Simulation summary

With rev-vdW-DF2, we obtain for the reaction Al(Me-amd)(CH3)* → Al(CH3)* + Me-amd* on Ru(10-15) (Me-amd: N,N'-dimethylacetamidinate) (remark: this method puts whole depositions too far uphill) a reaction energy (each species adsorbed separately) of -0.37 eV. With DD-PBE0 on HSE06 geometries, we obtain for Si_Ga-F_i in GaInO4Zn [P2/m, #10] (Ga and Zn ordered in rows, charge +1, spin 1/2, about C1 symmetry, nucleus: O with 1 Ga at 1.82 Å and 1 Zn at 2.00 Å, with the most spin) (remark: a lower, rearranged state exists) an isotropic ¹⁷O hyperfine coupling a of -42.3 MHz, an axial ¹⁷O hyperfine coupling b (A∥ = a + 2b) of -101 MHz, a quadrupole coupling eQVzz/h of ¹⁷O of -9.70 MHz and a net spin on the atom (in its Voronoi cell) of 0.623 electrons. Calculations on the reaction COH* → CO* + H* on Si-terminated MnP-type RhSi(011) (axes b < a < c) with optB88-vdW//rev-vdW-DF2 (remark: the same calculation in rev-vdW-DF2 missed its lab check) yield an activation barrier from the adsorbed reactant of 0.37 eV. With HSE06 hybrid DFT, we obtain for Ga on S's site in free-standing monolayer 2H-MoS2 (remark: a lower bound, as the guest's own compounds aren't counted; not checked against measurements) a formation energy when neutral (Mo-rich, with Ga from solid Ga) of 1.77 eV and a formation energy when neutral (S-rich, with Ga from solid Ga) of 3.23 eV.